Computed values

Formula, Symmetry, Case, Method, Remark, Result
FeNi6, I4/mmm, "Li substituting for Ni (site 3 of 3), 16.7% Li", BLYP, -, density of states within about 0.4 eV of the Fermi level 1.137 states/eV per atom; spin polarisation near the Fermi level -49.79 %; net spin moment of the cell 5.186 μB; largest spin moment on one atom 2.531 μB
MnRuCoSn, No. 216, -, PBEsol, -, elastic constant C12 170.4 GPa; elastic constant C44 110.2 GPa; largest spin moment on one atom 3.141 μB; Poisson's ratio (Hill average) 0.326; longitudinal speed of sound in a polycrystal 5.571 km/s; transverse speed of sound in a polycrystal 2.832 km/s
Ca4Bi2O, I4/mmm, "Ge substituting for Bi, 1 in 10", r2SCAN, doubtful, substitution energy 1.56 eV
Rb₂MnHgCl₆(1 0 0) slab, No. 225, t_film = 14.4 Å, HISS, not the ground state, theoretical band gap 2.30 eV
ReO2F3, P21/c, "N substituting for O (site 2 of 2), 1 in 16", rVV10, doubtful: the cell isn't fully relaxed, net spin moment of the cell 1 μB; largest spin moment on one atom 0.454 μB
Cu2FeSnS4, I-42m, "(100) surface, 8.1 Å film", r2SCAN, not the ground state, work function 5.70 eV
La3AgO6, P2/m, "Ra substituting for La (6-fold site), 1 in 12", r2SCAN, -, lattice constant a 3.993 Å; lattice constant b 5.785 Å; lattice constant c 7.051 Å; mean distance from the doped site to its 6 nearest neighbours 2.639 Å; change in volume per atom 2.284 %
ordered In₀.₂₅Ga₀.₇₅P₀.₅As₀.₅, No. 25, "substitutional tin on the indium site (next to 2 As and 2 P), 1 out of 4", r2SCAN, doubtful, substitution energy 1.51 eV